Simulation summary

At the B2GP-PLYP-D3(BJ)//ωB97X-D3(BJ) level, gaseous LaH2(NH2) (name: amidodihydridolanthanum) (remark: not checked against measurements) shows a vertical ionisation energy (VIE) of 8.43 eV, an adiabatic IE with rearrangement upon ionization of 6.33 eV, a vertical EA of 0.47 eV, an electron affinity E(optimized neutral) − E(optimized anion) of 0.59 eV and a vertical electron detachment energy of the anion of 0.66 eV.

According to PBE0-D3(BJ)//ωB97X-D3(BJ), the gas-phase electron-impact dissociative ionization e + SnCl₂(NH₃) → SnCl₂⁺ + NH₃ + 2e (remark: not checked against measurements) has a thermodynamic threshold (T = 0 K) of 10.77 eV.

According to optB88-vdW//rev-vdW-DF2, the reaction SiH4* + F* → SiH3* + HF* on Si-terminated IrSi(011) (axes b < a < c) (remark: the same calculation in rev-vdW-DF2 missed its lab check) has an activation barrier from reactants adsorbed at infinite separation of 1.86 eV.

According to r2SCAN+rVV10, the etch step (*O)SiF3 + HCl(g) → *OH + SiClF3(g) (HCl breaking the last Si-O back bond; once the site has reacted with 2 HF) on amorphous SiO₂ with an OH coverage of 4.1 nm⁻² (site with one Si atom initially bonded to three F (1.56, 1.57, 1.57 Å) and one O (1.60 Å), 1.45 nm² surface cell) (remark: not checked against measurements; a better way to the gas may need less; one patch of a glass that a learned potential made; one site of one small amorphous model; the surface is metastable, as it has a lower form) has a desorption energy of the product molecule of 0.42 eV.

At the RPBE//r2SCAN+rVV10 level, the removal of one surface atom as SnF4(g) on hydroxylated rutile SnO2(110), with 4.7 terminal OH and 4.7 bridging OH per nm², after replacing 9.3 OH per nm² by F (1.29 nm² cell) (remark: not checked against measurements; an upper bound; sensitive to the slab's thickness) shows an E_removal (easiest site found, any ligands from the surface) of 3.88 eV.

At the GGA-PBEsol level, La on Si's site in a stack of amorphous SiO2 between Mo(110) electrodes with 1.8 more O per nm² (3.9 Å from the electrode's outer plane at interface 1, in the amorphous SiO2, at a site bonded to 4 O, 8.9×10¹³ per cm²) (remark: one site in one model; the defect moves or rebonds away from this site) shows a Bader electron transfer from the defect to the electrode of -0.39 and a Q_Bader(La) of 2.12 e.

At the r2SCAN+rVV10 level, wurtzite-structure GaN containing 16.7 at.% strontium and 16.7 at.% germanium relative to total cations (relaxed lattice parameters and positions (zero stress), one Ga₃₂Sr₈Ge₈N₄₈ SQS, no configurational averaging) (remark: not checked against measurements) shows a cell length a of 3.297 angstrom and a cell length c of 5.337 angstrom.

At the rev-vdW-DF2 level, an ordered monolayer of the thiol C12H26S (R-SH → RS* + H*, R = dodecyl, H* on a surface anion) on pristine anatase TiO₂(101) (2.58 molecules/nm², 1 per cell) (remark: this kind of calculation missed its lab check; such changes were mostly too negative; protons moved, so the layer isn't quite the equation's product) shows a ΔΦ (vacuum level shift, no band bending) of -1.25 eV.

At the r2SCAN ΔSCF on r2SCAN+rVV10 geometries level, an In atom (bonded to 3 Cl, and to 3 O of the surface) of intact adsorbed InCl3 on amorphous Al₂O₃ with 7.2 OH groups/nm² (0.90 nm⁻² coverage) (remark: its lab check passed, but had no case like this; one small patch, and a learned potential made the glass; the surface is metastable, as it has a lower form; its calibration, in a metal, may not carry over; a bond of the surface opens) shows an In 3d5/2 binding energy (referenced to the vacuum level of the adsorbate-free surface, calibrated to one measured line) of 450.45 eV.

According to GGA-PBEsol, monoclinic (P21/c) Hf0.5Zr0.5O2 with Al on 6.25% of the cation sites and W on 3.12% of the cation sites (stress-free, one quasi-random Zr15Hf14Al2WO64 cell) (remark: not checked against measurements) has a mean electronic dielectric constant of 5.14.

According to RPBE, fcc Ir Σ5 (001) twist grain boundary containing Cu (0.74 nm² per solute atom) (remark: only its sign in r2SCAN was checked against measurements) has a Δ(2γ_int) per solute atom in the Rice-Wang model, solute at its most stable site on either fracture surface (negative = embrittling) of -0.51 eV.

At the HSE06 on r2SCAN+rVV10 geometries level, polar Pca2₁ HfO₂ containing Sr on 3.12% of cation sites together with compensating O-site vacancies on 1.56% of O sites ((001) film, -1% biaxial strain, Hf₃₁SrO₆₃ SQS cell, homogeneous polarization switching with polar and spacer layers interchanged) shows a computed band gap (at the transition state) of 5.61 eV.

According to harmonic transition-state theory on r2SCAN+rVV10//rev-vdW-DF2, the elementary step *SiN → *N + *Si on Ru(0001) (remark: the same calculation in rev-vdW-DF2 missed its lab check on barriers) has a log10 k_fwd (s⁻¹) at 200 °C of 8.7, a log10 k_fwd (s⁻¹) at 300 °C of 9.4, a log10 k_fwd (s⁻¹) at 400 °C of 9.8 and a log₁₀(k_−1/s⁻¹), reverse step, per site with θ = 1 for each reacting adsorbate, T = 300 °C of 3.6.

According to optB88-vdW//r2SCAN+rVV10, the reaction AlMe3 → AlMe2* + Me* (AlMe3 = trimethylaluminium) at a full inhibitor layer of acetic acid (bound by AcOH → C2H3O2* + ½ H2; 6.7 per nm²) on clean Cu(111) surface (1.48 nm² supercell) (remark: not checked against measurements; from a constrained structure, not a true saddle; the inhibitors move aside, over an unknown barrier) has a ΔE‡ relative to the separated reactants of 0.10 eV, an activation barrier relative to the adsorbed state of 0.58 eV and a change in transition-state energy due to the inhibitor (inhibited − uninhibited, most favorable site on each) of 0.65 eV.

According to r2SCAN+rVV10, a surface W atom (bonded to 10 W, and to Si of the adsorbate; level with the adsorbate-free surface's top heavy atom) beside reacted Si2Cl6 (split into ClSi (on W), Cl2Si (on W) and 3 × Cl (on W)) on clean W(110) surface (0.88 nm⁻² coverage) (remark: other products may be lower) has a d_min(W–W) of 2.67 angstrom, a d_max(W–W) of 3.24 angstrom and a substrate–adsorbate bond distance d(W–Si) of 2.45 angstrom.

According to r2SCAN with half a core hole, an O atom (neighbours In at 2.09 Å (which has 6 O), In at 2.14 Å (6 O), In at 2.15 Å (5 O), Zn at 2.15 Å (5 O)) in amorphous mixed oxide of indium, gallium and zinc in the atomic proportions 2:2:1 (defect-free, melt-quenched sample 2, broadened by 1 eV, energy scale aligned to the experimental peak of ZnO) (remark: such values missed their lab check; a learned potential made the glass) has an E_onset (O K-edge, σ = 0.25 Mb) of 531.69 eV, an O K-edge XAS centroid (528–548 eV) of 538.44 eV, an oxygen K-edge absorption peak energy (1st of 2 peaks) of 533.7 eV and an energy of the 2nd of 2 peaks in the O K-edge XANES of 539.4 eV.